Computed values

compound, method, transition-state Al–F bond length for the bond being broken [Å], modulus of the imaginary harmonic frequency of the transition structure on a rigid slab [1/cm], net QTAIM charge on the adsorbate in the transition state [e], "ZPE correction to Ea,fwd [eV]"
the reaction AlF2* → AlF* + F* on Al-terminated D023-ZrAl3(110), rev-vdW-DF2, 3.31, 74, -1.10, -0.02